Computed values

Compound	Method	Remark	Mean coordination by solid-angle shells	Mean bond length by solid-angle shells [Å]
Fe₆₇Y₁₈B₁₅ metallic glass	DFT (r2SCAN)	a learned potential made the glass; the density missed its lab check	11.460	2.671
Fe₅₆Co₂₅B₁₄Zr₅ metallic glass	DFT (r2SCAN)	a learned potential made the glass; the density missed its lab check	12.300	2.526
amorphous Co45B27Y18Fe10	DFT (r2SCAN)	a learned potential made the glass; the density missed its lab check	11.350	2.573
Co₇₉Hf₁₃B₈ metallic glass	DFT (r2SCAN)	a learned potential made the glass; the density missed its lab check	12.210	2.54
Fe₆₂Co₂₈Zr₁₀ metallic glass	DFT (r2SCAN)	a learned potential made the glass; the density missed its lab check	12.585	2.629
amorphous Fe71Zr15Co14	DFT (r2SCAN)	a learned potential made the glass; the density missed its lab check	12.480	2.668
Co₇₄B₁₃Hf₁₃ metallic glass	DFT (r2SCAN)	a learned potential made the glass; the density missed its lab check	12.175	2.52
Co₇₃Y₁₈B₉ metallic glass	DFT (r2SCAN)	a learned potential made the glass; the density missed its lab check	11.720	2.649
Ni₅₅P₂₃Ta₁₇W₅ metallic glass	DFT (r2SCAN)	a learned potential made the glass; the density missed its lab check	11.583	2.563
Co₇₆P₁₇Zr₇ metallic glass	DFT (r2SCAN)	a learned potential made the glass; the density missed its lab check	12.033	2.535
Co₈₉Nb₁₁ metallic glass	DFT (r2SCAN)	a learned potential made the glass; the density missed its lab check	12.600	2.565
Zr₆₃B₂₄Al₁₃ metallic glass	DFT (r2SCAN)	a learned potential made the glass; the density missed its lab check	11.543	2.93
Ni₆₃Ta₃₇ metallic glass	DFT (r2SCAN)	a learned potential made the glass; the density missed its lab check	12.251	2.66
amorphous Co82Zr18	DFT (r2SCAN)	a learned potential made the glass; the density missed its lab check	12.430	2.63
Fe₆₉B₂₆Ta₅ metallic glass	DFT (r2SCAN)	a learned potential made the glass; the density missed its lab check	12.035	2.461
Co₆₂B₂₃Zr₉Mo₆ metallic glass	DFT (r2SCAN)	a learned potential made the glass; the density missed its lab check	11.885	2.476
Ca₃₂Nb₂₇Ti₂₁Au₂₀ metallic glass	DFT (r2SCAN)	a learned potential made the glass; the density missed its lab check	11.893	3.199
Cu₅₇Y₄₃ metallic glass	DFT (r2SCAN)	a learned potential made the glass; the density missed its lab check	11.573	3.026
a-Ni₆₅Hf₁₆N₁₀Co₉	DFT (r2SCAN)	a learned potential made the glass; the density missed its lab check	11.283	2.535
amorphous Co65B29Nb6	DFT (r2SCAN)	a learned potential made the glass; the density missed its lab check	11.905	2.384
Co₇₀Hf₁₆B₁₄ metallic glass	DFT (r2SCAN)	a learned potential made the glass; the density missed its lab check	12.025	2.533
amorphous Co77Y23	DFT (r2SCAN)	a learned potential made the glass; the density missed its lab check	11.950	2.744
Co₇₃Y₁₉Hf₈ metallic glass	DFT (r2SCAN)	a learned potential made the glass; the density missed its lab check	12.045	2.76
amorphous Co75B18Hf7	DFT (r2SCAN)	a learned potential made the glass; the density missed its lab check	12.180	2.459
amorphous Co45Fe36Y19	DFT (r2SCAN)	a learned potential made the glass; the density missed its lab check	12.125	2.738
Ti₆₉Al₂₅B₆ metallic glass	DFT (r2SCAN)	a learned potential made the glass; the density missed its lab check	11.927	2.864
Zr₅₅B₂₀Cu₁₄Si₁₁ metallic glass	DFT (r2SCAN)	a learned potential made the glass; the density missed its lab check	11.410	2.876
Cu₃₁Zr₂₇Zn₂₆Si₁₆ metallic glass	DFT (r2SCAN)	a learned potential made the glass; the density missed its lab check	11.730	2.787
Co₅₅Si₁₉B₁₆Ta₁₀ metallic glass	DFT (r2SCAN)	a learned potential made the glass; the density missed its lab check	11.645	2.46